We ran RPBE//rev-vdW-DF2 on the reaction Si3H8* → SiH3SiH2SiH2* + H* on Si-terminated NbSi2(10-12) precovered with 7.8 CH3 per nm² (1.53 nm² cell) (remark: the surface itself rearranges; it may split as it lands; may include a further rebuilding of the surface; getting through the layer probably has a higher barrier; the reactant is unbound in this method, so this means little) and found that its forward activation barrier from the adsorbed reactant is 0.80 eV.

When diffusion of the interstitial Al along the Σ13 (510)[001] symmetric tilt grain boundary in rock-salt TiN is calculated with DFT (PBEsol) (remark: not checked against measurements), the defect segregation energy, E_seg, from the TiN bulk to the boundary (negative for attraction) is -8.50 eV.

When Rh in place of one Si atom in the top plane of the Si-terminated ZrSi2(021) surface (axes c < a < b) is calculated with rev-vdW-DF2, the Rh height above the topmost atoms of the clean surface is 0.03 Å, the off-centre displacement of the rhodium atom is 0.09 Å, the distance between Rh and the closest Si atom is 2.33 Å, the distance between Rh and the closest Zr atom is 2.82 Å, the Bader charge on Rh is -1.04 e and the max. host atom displacement is 0.06 Å.

When a surface Hf atom (bonded to 6 O; 1.5 Å below the adsorbate-free surface's top heavy atom) beside the adsorbed product of the step O-H* + (O)2HfCl2* → (O)3HfCl* + HCl (earlier: HfCl4 binds at O-H and loses Cl as HCl, then the grafted group loses Cl as HCl to another O-H) on hydroxylated monoclinic HfO2(001), with 7.6 bridging OH per nm² (coverage 0.95 per nm²) is calculated with r2SCAN ΔSCF on r2SCAN+rVV10 geometries (remark: its lab check passed, but had no case like this; the product may have lower forms; less sure for a transition metal in a compound), the Hf 4f7/2 binding energy shift relative to the substrate peak is -0.24 eV, the Hf 4f7/2 CLS in the initial-state approximation, relative to the substrate peak is -0.43 eV and the Hf 4f7/2 final-state shift vs. the substrate line is 0.19 eV.

When the reaction N-H* + N-Al(NH2)2* → (N)2Al(NH2)* + NH3 (condensation; following N-H* + AlMe3 → N-AlMe2* + CH4 and then N-AlMe2* + NH3 → N-AlMe(NH2)* + CH4 and then N-AlMe(NH2)* + NH3 → N-Al(NH2)2* + CH4; the grafted Al is bonded to one N and one NH2 of the surface) on (10-10) surface of AlN with one NH2 group on each outermost aluminum atom and one hydrogen atom on each outermost nitrogen atom (0.93 nm² supercell) is calculated with r2SCAN+rVV10, the zero-point correction to the reaction barrier is -0.10 eV.

When the reaction NH3(g) → NH2* + H* (dissociative adsorption) at the two atoms of one dimer (bare C and bare C) on 2×1-reconstructed diamond(001) surface, otherwise fully H-terminated (1.01 nm² surface cell) is calculated with transition-state theory on ωB97M-V//r2SCAN+rVV10 (remark: r2SCAN+rVV10 missed its lab check on barriers), the log10 of the rate in s⁻¹ per unoccupied site for gas-phase reactant at 1 Torr crossing the barrier at 700 °C is 0.2, the log10 of the rate in s⁻¹ per unoccupied site for gas-phase reactant at 1 Torr crossing the barrier at 900 °C is 0.7 and the log10 of the rate in s⁻¹ per unoccupied site for gas-phase reactant at 1 Torr crossing the barrier at 1100 °C is 1.0.

When an O atom (of a hydroxyl; neighbours Zn at 2.02 Å (which has 4 O), Zn at 2.10 Å (4 O), Zn at 2.10 Å (4 O); H at 0.968 Å; 0.97 Å from the defect) at an O vacancy holding two H (charge +2; as one H on metal and a hydroxyl; the missing O was bonded to 1 Ga and 3 Zn; nearest metals Ga at 1.8 Å, Zn at 1.9 Å, Zn at 2.5 Å, Ga at 3.2 Å and Zn at 3.2 Å) in amorphous ternary oxide containing gallium and zinc in a mole ratio of 1 to 5 is calculated with HSE06 ΔSCF on r2SCAN geometries (remark: a learned potential made the glass; without the cell's charged background, about 0.2 eV higher per unit of positive charge), the ΔBE(O 1s) relative to the O mean in the defect-free film is 2.19 eV.

We ran hybrid DFT (HSE06) on (V_N + H) near the interface of polar-oriented GaN with overlying SiO2 (distance from interface 2 5.9 Å, within GaN, (000-1) N-face in contact with SiO2) (remark: one site in one model; the passivant doesn't stay bonded at the defect) and found that its total spin moment in charge state +2 is 0.00 Bohr magnetons and its Q(H) from IAO analysis, charge state +2 is -0.17 e.

When the band of the Mo-Cl stretch of Cl bonded to Mo (one mode per cell) at the reacting site after the step O-H* + (O)2MoCl3* → (O)3MoCl2* + HCl (earlier: MoCl5 binds at O-H and loses Cl as HCl, then the grafted group loses Cl as HCl to another O-H) on amorphous SiO2 surface with 4.1 OH groups per nm² (cell area 1.5 nm²) is calculated with DFT (PBEsol) (remark: not checked against measurements; one small patch, and a learned potential made the glass; the product may have lower forms; less sure, as it couples to atoms that were held), the IR intensity per cell with the field normal to the surface is 34 km/mol.

We ran ωB97M-V/SMD//B3LYP-D4 on cleavage of the SiF2-Si back bond (the Si-Si bond) by aqueous HF2⁻ and NH4⁺ on an edge of a ten-atom Si cluster capped with H, representing a Si(100) face (3 additional explicit water molecules, 1 M preassociated etchant, associative pathway) (remark: this method missed its lab check; the change with temperature is unreliable) and found that its ΔG‡ at 80 °C (maximum rise in G from the reactants or any prior minimum) is 58.5 kJ mol⁻¹ and its common logarithm of the transition-state theory (TST) rate per bond per second with 1 molar pre-associated etchant at 80 °C is 4.2.

When the etch step (*N)2SiCl2 + HF(g) → (*N)SiCl2F + *NH (HF breaking the Si-N back bond; once the site has reacted with 1 HCl; the site also has a dative bond to *NH2) on β-Si3N4(0001) (Cl: 6.0 nm⁻², NH: 6.0 nm⁻²) (1.50 nm² surface cell) is calculated with r2SCAN+rVV10, the change in surface-normal dipole per cell at the TS vs. the pre-reaction surface (outward positive) is -0.05 e Å.

When Ga at the coincidence interface of Mo(001) with TiN(001) (one solute atom per 0.79 nm², matched at 8:9 surface cells, rotated by 45°, TiN strained by -0.7% and -0.7%) is calculated with RPBE (remark: the same calculation in r2SCAN missed its lab check; an idealized interface, with no sites tried inside the TiN), the Rice-Wang ΔW_sep per solute, solute retained on the cleaved Mo surface (< 0 embrittling) is -0.34 eV.

We ran r2SCAN+rVV10 on a near-interface hydrogen interstitial in a-HfO2/ML-WSe2 (0.4 Å deep on the ML WSe2 side of interface 2, +1 charge state bonded to 1 O, -1 charge state bonded to 2 Hf) (remark: one site in one model; shallow levels aren't counted) and found that its equilibrium defect charge for any Fermi-level position within the band gap of monolayer WSe2 is 1 e.

When an O atom (bonded to 1 In and 2 Ga; 2.46 Å from the defect) at an O vacancy holding one H (charge -1; as H on metal; the missing O was bonded to 1 In and 2 Ga; nearest metals In at 1.8 Å, Ga at 1.8 Å, Ga at 2.4 Å, Ga at 3.2 Å and Ga at 3.3 Å) in non-crystalline In–Ga–Zn oxide with [In]:[Ga]:[Zn] = 1:4:1 is calculated with HSE06 on r2SCAN geometries (remark: such values missed their lab check; a learned potential made the glass; metals trap two of the electrons, and in HSE06 such forms are almost never as stable as charge +1), the ¹⁷O C_Q is 4.54 MHz.

When Zn adatom on a free-standing 1H-MoTe2 monolayer with a V_Te2 column vacancy (top and bottom Te of the same column missing) is calculated with HSE06+rVV10 on r2SCAN+rVV10 geometries (remark: the same calculation in r2SCAN+rVV10 missed its lab check; at its deepest site the atom has taken the place of one Mo, which it pushed off), the depth of the deepest binding site below the free-atom energy (positive if bound) is 1.72 eV and the energy at the most stable site relative to an adatom on the pristine sheet is -1.46 eV.

When an O atom (in C4H10AlO; bonded to C and Al, and to Si of the surface) of reacted AlMe2(OiPr) (split into C4H10AlO (on Ge and Si) and CH3 (on Si)) on clean Si0.5Ge0.5(100)-p(2×2) with buckled dimers (coverage 0.82 × 10¹⁴ cm⁻²) is calculated with PBEsol ΔSCF on r2SCAN+rVV10 geometries (remark: its lab check passed, but had no case like this; one random arrangement of the alloy; other products may be lower), the O 1s core ionization energy (relative to the vacuum level of the surface with no adsorbate, calibrated using one experimental peak) is 538.02 eV.

When V_O in a-In-Zn-O (In:Zn = 1:3) (153-atom supercell, sample 1) is calculated with r2SCAN + transition-state theory (remark: a learned potential made the glass; not checked against measurements; corrected for the glass's own relaxation), the log10 D (cm²/s) at 100 °C, q = +2 is -20.3, the log10 D (cm²/s) at 200 °C, q = +2 is -16.2, the log10 D (cm²/s) at 300 °C, q = +2 is -13.7 and the log10 D (cm²/s) at 400 °C, q = +2 is -12.0.

We ran PBEsol ΔSCF on r2SCAN+rVV10 geometries on a Cl atom (in AlCl2; bonded to Al; Cl-Al 2.08 Å) of reacted AlCl3 (split into AlCl2 (on F and O) and Cl (on Zn)) on fluorinated ZnO(10-10) surface of wurtzite, 11.9 F per nm² (coverage 0.75 × 10¹⁴ cm⁻²) (remark: its lab check passed, but had no case like this; the surface is metastable, as it has a lower form; other products may be lower) and found that its Cl 2p3/2 core ionization energy (relative to the vacuum level of the surface with no adsorbate, calibrated using one experimental peak) is 205.04 eV.

When the aluminum phosphide (111) surface (F-43m) (stepped cleavage, slab 19.0 Å thick, in-plane lattice vectors of 7.74 and 7.74 Å at 60° to each other, aluminum atom 1.76 Å deeper than the top atom of one face) is calculated with DFT (r2SCAN) (remark: may depend on the slab's thickness), the Bader charge is 2.10 e and the d_min(Al-P) is 2.325 Å.

We ran ωB97X-D3(BJ) on the gas-phase reaction MoOCl4 + Si(OCH3)(OSiH3)3 → Mo(OSi(OSiH3)3)(CH3O)Cl4 (second reactant: a molecular model of a methoxy group; surface modeled: silica) and found that its Hirshfeld charge of Mo in the first reactant is 0.82 e, its Si–O bond length (reacting bond, second reactant) is 1.62 Å, its Si–O Mayer bond order in the second reactant (reacting bond) is 1.24 and its Hirshfeld charge q(Si) at the reaction centre of the second reactant is 0.6 e.

When a single copper adatom on Al(111) whose surface layer is a quarter Ti is calculated with RPBE (remark: the same calculation in r2SCAN+rVV10 missed its lab check on metal adatoms; the adatom is metastable, as it's lower once it enters or rearranges the surface; the added element's arrangement is assumed), the Ead, free-atom reference (negative for exothermic adsorption) is -2.380 eV.

When the reaction Rh(EtCp)(cod)* → Rh(cyclo[C(CHCH3)CHCHCHCH])(cod)* + H* on Rh(211) precovered with 7.9 O per nm² (1.78 nm² cell, cod: 1,5-cyclooctadiene) is calculated with rev-vdW-DF2 (remark: the barrier may be too high, as the path starts above the reactants' lowest state; the surface itself rearranges; the layer rearranges into a higher form than its reference, and a lower one may exist), the length of the breaking C-H bond in the transition state is 1.53 Å, the absolute value of the transition-state imaginary frequency, frozen slab is 757 cm-1, the transition-state net Bader charge of the adsorbate is 0.51 e and the ZPE(TS) − ZPE(reactant state) is -0.12 eV.

We ran r2SCAN ΔSCF on r2SCAN+rVV10 geometries on a surface Ti atom (bonded to 5 O, and to O of the adsorbate; 0.7 Å below the adsorbate-free surface's top heavy atom) beside intact adsorbed H2O2 on pristine (101) facet of anatase TiO2 (coverage 0.86 × 10¹⁴ cm⁻²) (remark: its calibration, in a metal, may not carry over; less sure for a transition metal in a compound) and found that its Ti 2p3/2 core ionization energy (relative to the vacuum level of the surface with no adsorbate, calibrated using one experimental peak) is 463.42 eV.

When a Co dopant on a B site in boron nitride (F-43m) (charge +1, spin 1/2, about Cs symmetry, nucleus: Co with 4 N at 1.74 to 1.75 Å, part of the defect and with the most spin) is calculated with PBEsol on HSE06 geometries (remark: transition-metal guests' couplings missed their lab check; the orbital term is left out, and may be large), the isotropic hyperfine coupling constant of ⁵⁹Co is -59.4 MHz and the ⁵⁹Co anisotropic HFCC T (A∥ = a_iso + 2T) is -135 MHz.